Formula	Space group	System	Theory	Remark	Result
LaZnGa3	P21/m	(001) surface, 22.8 Å film	HISS	-	electronic density of states near the Fermi level (within about 0.2 eV) 0.254 states/eV per atom
MgZn2Se2Te(100) surface	No. 44	slab thickness = 6.2 Å	DFT (LDA)	doubtful: it includes the strain energy of another functional's geometry	specific surface energy 0.52 J/m^2
LaYNi2Ge4	No. 5	substitutional As impurity at the Ge site (site 1 of 4), 1 of 16 replaced	BEEF-vdW	doubtful: it includes the strain energy of another functional's geometry	substitutional energy -0.17 eV
Ti3V2C5	-	(010) film, about 8 Å thick, with Zr for the outermost Ti	DFT-PBEsol	-	average nearest-neighbour interatomic distance 2.043 angstrom; thickness t measured between outermost atomic centres 6.634 angstrom; nearest-neighbor distance between a substituted site and the rest of the film 2.092 angstrom
RuIrCo3(010) surface	No. 44	slab thickness = 3.5 Å	DFT-PBEsol	-	theoretical E_gap 0.00 eV
CsLaTe2(11-20) surface	No. 160	slab thickness = 9.3 Å	SevenNet-0 (machine-learned potential)	-	specific surface energy 0.34 J/m^2
CaAg2GeS4	No. 23	-	DFT (LDA)	-	mean atomic volume 20.2 Å3/atom
Y8FeGa2	C2/m	-	WC	doubtful: it includes the strain energy of another functional's geometry	formation enthalpy -0.20 eV/atom
In2AsBi	No. 122	substitutional Cd impurity at the In site, 1 of 16 replaced	DFT-r2SCAN	-	unit cell dimension a 6.477 angstrom; cell length c 12.65 angstrom; doped-site bond distance d_avg, averaged over the 4 nearest neighbours 2.778 angstrom; relative change in mean atomic volume -0.239 %
Fe2Pd8Au	-	slab cut parallel to the (001) plane, approximately 12 Å thick, indexed in the ordered unit cell, with Cu on the outermost Pd sites	DFT-HSE06	doubtful: the cells may be in different spin or electronic states, so their differences needn't come from the stated change	electron work function 4.40 eV
AgAlSiTe3Se	P1	-	DFT-HSE06	-	formation enthalpy -0.40 eV/atom
Ca3MgN	No. 221	-	DFT-r2SCAN	-	electronic density of states near the Fermi level (within about 0.4 eV) 0.631 states/eV per atom
Ba3CuIn	No. 12	-	PET-OMAD-S (machine-learned potential)	-	lowest zone-center optical phonon frequency (negative if imaginary) 27.91 cm^-1
NbMo3S2Se6	No. 156	neutral Mo self-interstitial, relative to the pure elements, supercell of 36 atoms	rMS-RPBEl	doubtful: it includes the strain energy of another functional's geometry	E_f 1.57 eV
Y2CrAgC	No. 123	neutral Cr monovacancy, relative to the pure elements, supercell of 30 atoms	DFT-r2SCAN	-	E_f 2.67 eV
Ta3VW2(110) surface	No. 123	slab thickness = 9.0 Å	DFT-r2SCAN	-	specific surface energy 2.85 J/m^2